We ran PBEsol on Co2AlGa2 [P-3m1] (on the lattice of Co2AlSi2) and found that its single-crystal elastic constant C33 is 560.4 GPa, its single-crystal elastic constant C44 is 70.42 GPa, its Poisson's ratio (Voigt–Reuss–Hill average) is 0.319, its longitudinal wave velocity of the polycrystalline aggregate is 6.767 km s⁻¹, its transverse acoustic velocity vT in polycrystalline form is 3.488 km s⁻¹ and its Debye temperature derived from elastic moduli is 507.4 K.
We ran LDA on tetragonal Mg₃Lu₄Al intermetallic [P4/mmm, tetragonal] (+2.4% biaxial strain in the (001) plane) and found that its N(E) within ~0.2 eV of EF is 0.917 states/eV per atom.
When tetragonal ZrSi₅N₈ [I4̄, tetragonal] is calculated with vdW-DF3-opt2, the calculated VBM–CBM gap is 3.31 eV.
When V5Se2S2 [C2/m] (+2.4% biaxial strain in the (001) plane) is calculated with PBEsol, the N(E) within ~0.2 eV of EF is 0.684 states/eV per atom, the total energy per atom referenced to zero strain is 13.18 meV per atom and the average in-plane stress (tensile positive) is 5.911 GPa.
When Cr4Zn2CP [P-3m1] is calculated with PBEsol+SOC, the N(E) within ~0.2 eV of EF is 1.012 states/eV per atom.
We ran r2SCAN on MoSn3S5Se3 [Cm] and found that its formation energy is -0.43 eV per atom.
We ran PBEsol on trigonal indium gallium tungsten oxide (InGaWO₆) [P3̄1c, trigonal] and found that its single-crystal elastic constant C33 is 205.2 GPa, its single-crystal elastic constant C44 is 66.61 GPa, its Poisson's ratio (Voigt–Reuss–Hill average) is 0.315, its longitudinal wave velocity of the polycrystalline aggregate is 5.963 km s⁻¹, its transverse acoustic velocity vT in polycrystalline form is 3.098 km s⁻¹ and its Debye temperature derived from elastic moduli is 458.3 K.
We ran mBJ on NaSr2Fe2N3 [C2/c] and found that its largest local spin magnetic moment μ_spin is 2.731 μ_B.
When Li5AgSe4 [C2/m] is calculated with SCAN, the power reflection coefficient at 589 nm is 22.30 %, the 589 nm refractive index is 1.417, the optical extinction coefficient at a wavelength of 589 nm is 1.206, the 193 nm refractive index is 2.182 and the optical extinction coefficient at a wavelength of 193 nm is 1.117.
When monoclinic Fe₂Co₇Pt₃ intermetallic [Cm, monoclinic] (-2% biaxial strain in the (001) plane) is calculated with PET-OMat-S (machine-learned potential), the total energy per atom referenced to zero strain is 8.544 meV per atom and the average in-plane stress (tensile positive) is -5.897 GPa.
We ran PET-MAD-S 1.6 (machine-learned potential) on tetragonal lanthanum platinum palladium boride (La₂Pt₂Pd₄B) [I4/mmm, tetragonal] and found that its bulk modulus B0 is 130 GPa.
When trigonal magnesium cadmium zinc sulfide (Mg₃Cd₂ZnS₆) [P3m1, trigonal] is calculated with r2SCAN, the electron effective mass is 0.25 mₑ.
We ran PBEsol on trigonal ordered Cs₀.₅Na₀.₅CdSb [P3̄m1, trigonal] (+3% uniaxial strain along [1-100]) and found that its N(E) within ~0.2 eV of EF is 0.075 states/eV per atom, its total energy per atom referenced to zero strain is 3.936 meV per atom and its uniaxial stress (tension positive) is 1.379 GPa.
When tetragonal cadmium tin sulfide (Cd₄SnS₅) [I4/mmm, tetragonal] is calculated with MACE-MPA-0 (machine-learned potential), the VRH shear modulus G is 26.54 GPa, the Hill-averaged Young's modulus is 69.99 GPa, the single-crystal elastic constant C11 is 98.02 GPa, the single-crystal elastic constant C12 is 49.30 GPa, the single-crystal elastic constant C13 is 45.22 GPa and the single-crystal elastic constant C33 is 102.5 GPa.
When tetragonal MnPt₆In intermetallic [P4/mmm, tetragonal] is calculated with r²SCAN-L, the N(E) within ~0.2 eV of EF is 0.805 states/eV per atom, the spin polarization near the Fermi level is 11.52 % and the largest local spin magnetic moment μ_spin is 3.931 μ_B.
We ran PET-MAD-S 1.6 (machine-learned potential) on monoclinic Sc₆BC [P2/m, monoclinic] (-1.6% biaxial strain in the (001) plane) and found that its total energy per atom referenced to zero strain is 5.155 meV per atom and its average in-plane stress (tensile positive) is -2.571 GPa.